DFT results

r²SCAN gives a manganese substitutional on aluminum (Mn_{Al}) in aluminum nitride (AlN) (charge state +2, 2 unpaired electrons) an on-site force constant of Mn along the softest direction of 26.6 eV/Å², an intermediate principal on-site spring constant k_mid of manganese of 31.0 eV/Å² and a Mn self-force constant along the stiffest principal axis of 31.0 eV/Å². HSE gives a manganese substitutional on aluminum (Mn_{Al}) in alpha-alumina [R-3c] (charge state -1, 5 unpaired electrons) an on-site force constant of Mn along the softest direction of 11.8 eV/Å², an intermediate principal on-site spring constant k_mid of manganese of 19.1 eV/Å² and a Mn self-force constant along the stiffest principal axis of 19.1 eV/Å².